r²SCAN+rVV10 gives a Hf atom (in C8H12HfNO2; bonded to N, 2 O and 5 C, and to O of the surface) of the adsorbed product of the step O-Hf(C5H5)(NMe2)2* + HCOOH → O-Hf(C5H5)(NMe2)(O2CH)* + HNMe2 (earlier: HfCp(NMe2)3 binds at O-H and loses NMe2 as HNMe2) on α-cristobalite SiO2(101) surface with 4.9 single silanol groups per nm² (adsorbed at a surface density of 0.61 × 10¹⁴ per cm²) (remark: the product may have lower forms) a bond length Hf-N of 2.01 Å, a shortest bond length Hf-O of 2.21 Å, a longest bond length Hf-O of 2.35 Å, a shortest bond length Hf-C of 2.47 Å, a longest bond length Hf-C of 2.50 Å and a bond length Hf-O (to the surface) of 1.98 Å.